First-principles data

Crystal & Space group & Functional & Remark & E_form [eV per atom] & observed \\
\hline
trigonal Hg2Mn4Se5Te & P3m1, no. 156 & PBEsol & - & -0.15 & - \\
orthorhombic In3GaN3As & Amm2, no. 38 & PBE & - & 0.05 & - \\
Ir2Ni2GeSi3 & Pm & PW91 & - & -0.49 & - \\
trigonal PbZnS2 & P3m1, no. 156 & rev-vdW-DF2 & - & -0.61 & - \\
hexagonal SbPbS2 & P63/mmc, no. 194 & r2SCAN+rVV10 & doubtful: it includes the strain energy of another functional's geometry & -0.16 & - \\
trigonal Ge2BiGaTe5 & P3m1, no. 156 & rev-vdW-DF2 & - & -0.14 & - \\
tetragonal ScSiGeNbO8 & I-4m2, no. 119 & LDA & - & -2.95 & - \\
hexagonal InI & P63/mmc, no. 194 & PBE & - & -0.53 & InI (Cmcm): formation enthalpy = -27.8 kcal/mol (298 K) \\
tetragonal CoPd3Ni2Si3 & I-4m2, no. 119 & SevenNet-l3i5 (machine-learned potential) & - & -0.13 & - \\
rhombohedral YGa3O6 & R3, no. 146 & r2SCAN & doubtful: it includes the strain energy of another functional's geometry & -2.45 & - \\
TiSn3S8 & R-3m & PBE & - & -0.54 & - \\
2H-SiGe & - & PBEsol & - & 0.04 & - \\
orthorhombic Cd2BeS2Se & Imm2, no. 44 & PET-OMAD-S (machine-learned potential) & - & -0.66 & - \\
orthorhombic Sr3FeSn2Sb & Cmce, no. 64 & PBE & - & -0.43 & - \\
hexagonal PbC6 & P6/mmm, no. 191 & PBE & - & 0.09 & - \\
cubic Ir3RhAl4 & Im-3m, no. 229 & PET-OMat-S (machine-learned potential) & - & -0.99 & - \\